First-principles data

Q: What does rev-vdW-DF2 give for subsurface interstitial F under the Al/Sc-terminated Al3Sc(111) surface (the most weakly bound atom of an adsorbed layer of 4.6 F atoms/nm² (4 per cell), with the others left on the surface, most stable site 2.15 to 4.3 Å deep)?
A: The lowest of three vibrational eigenfrequencies with only the F atom free to move is 207 cm⁻¹, the F vibrational frequency (second highest of three modes, frozen lattice) is 267 cm⁻¹ and the F local vibrational mode (LVM) frequency, highest of three, host frozen is 279 cm⁻¹.

Task: estimate the r²SCAN+rVV10 result for HCl adsorbed on the hydroxylated (10-10) surface of wurtzite ZnO carrying 3.0 terminal OH, 3.0 bridging OH and 3.0 H<sub>2</sub>O per nm² (coverage 0.75 per nm², intact) (remark: at best metastable, as a reacted form is lower in r2SCAN+rVV10).
Answer: net charge of the adsorbed species by Bader partitioning -0.05 e and vacuum level shift upon adsorption 0.30 eV